Calculated properties

1. potassium copper titanium oxide K₂CuTiO₄ (space group No. 118), (112) surface plane: r²SCAN+rVV10 specific surface energy 0.49 J/m^2